In5IrTh (P4/mmm, no. 123) was studied in r2SCAN, where its field gradient Vzz (Ir) equals 1.43 ×10²¹ V/m² and its field gradient's asymmetry (Ir) equals 0.00.